BEEF-vdW predicts that Pb2SSe2Sn2Te in Pmm2 has a mixing energy relative to Pb2Sn2S3Te and Pb2Sn2Se3Te in the Pmm2 structure of -2.607 meV atom⁻¹.
HSEsol gives Hf2SnTe8Ti in P2/m a computed energy band gap of 0.00 eV.
SCAN predicts that Li substituting for Ge (3-fold site) in a sheet of Ge2SeTe (25% Li) (remark: doubtful) has a work function Φ of 4.55 eV.
DFT (r2SCAN) gives B2NiTi2 in P4/mbm an electronic DOS in a window of about ±0.4 eV centered on the Fermi energy of 0.553 states/eV per atom.